Fe7NiN2 (I4/mmm, no. 139) by DFT-r2SCAN => net magnetic moment μ 1.95 μ_B/atom
SrIr2O6 (P-31m, no. 162), [11-20], [1-100] shear strain component = +5.4% by BLYP => net magnetic moment μ 0.06 μ_B/atom
BeHgMnSe3 (Imm2, no. 44) by DFT-PBEsol (remark: not the ground state) => net magnetic moment μ 0.83 μ_B/atom
full-Heusler MnFe2Si, (110) biaxial strain, ε = +1.6% by DFT-HSE06 => net magnetic moment μ 2.24 μ_B/atom; vs expt.: unstrained MnFe2Si (L2_1, Fm-3m): saturation moment per atom = 0.6 μB (5 K, bulk, prepared at 900 C)